{"compound": "Y4SnAsS2", "space_group": "Imma", "method": "r²SCAN", "average Y Bader charge [e]": 1.76, "average Sn Bader charge [e]": -1.91, "average As Bader charge [e]": -1.91, "average S Bader charge [e]": -1.60}
{"compound": "rhombohedral La₂MgSnO₆", "space_group": "R-3", "method": "r²SCAN", "average La Bader charge [e]": 2.14, "average Mg Bader charge [e]": 1.76, "average Sn Bader charge [e]": 2.53, "average O Bader charge [e]": -1.43}
{"compound": "trigonal SrGaGeH", "space_group": "P3m1", "method": "r²SCAN", "average Sr Bader charge [e]": 1.43, "average Ga Bader charge [e]": 0.24, "average Ge Bader charge [e]": -1.06, "average H Bader charge [e]": -0.61}
{"compound": "monoclinic Nb₅Mo₅Si₆", "space_group": "Cm", "method": "r²SCAN", "average Nb Bader charge [e]": 0.80, "average Mo Bader charge [e]": 0.24, "average Si Bader charge [e]": -0.86}
{"compound": "monoclinic ordered Rb₀.₂₅K₀.₅Na₀.₂₅I", "space_group": "P2/m", "method": "r²SCAN+rVV10", "average Rb Bader charge [e]": 0.80, "average K Bader charge [e]": 0.83, "average Na Bader charge [e]": 0.88, "average I Bader charge [e]": -0.84}
{"compound": "KThCu2P2", "space_group": "P-3m1", "method": "r²SCAN", "average K Bader charge [e]": 0.77, "average Th Bader charge [e]": 1.86, "average Cu Bader charge [e]": -0.09, "average P Bader charge [e]": -1.22}
{"compound": "HfCu", "space_group": "P4mm", "method": "r²SCAN", "average Hf Bader charge [e]": 0.98, "average Cu Bader charge [e]": -0.89}
{"compound": "monoclinic C₇H₃ClN₄", "space_group": "P2₁/c", "method": "r²SCAN+rVV10", "average C Bader charge [e]": 0.65, "average H Bader charge [e]": 0.27, "average N Bader charge [e]": -1.30, "average Cl Bader charge [e]": -0.19}
{"compound": "rhombohedral KPuBr₆", "space_group": "R-3", "method": "r²SCAN+U", "average K Bader charge [e]": 0.88, "average Pu Bader charge [e]": 2.07, "average Br Bader charge [e]": -0.49}
{"compound": "LaNiCuSn2", "space_group": "P4/nmm", "method": "r²SCAN", "average La Bader charge [e]": 1.52, "average Ni Bader charge [e]": -0.67, "average Cu Bader charge [e]": -0.36, "average Sn Bader charge [e]": -0.24}
{"compound": "tetragonal Sr₂CoO₂Cl₂", "space_group": "I4/mmm", "method": "r²SCAN+U", "average Sr Bader charge [e]": 1.60, "average Co Bader charge [e]": 1.27, "average O Bader charge [e]": -1.42, "average Cl Bader charge [e]": -0.82}
{"compound": "pseudobrookite-type magnesium dititanate", "method": "r²SCAN", "average Mg Bader charge [e]": 1.77, "average Ti Bader charge [e]": 2.34, "average O Bader charge [e]": -1.29}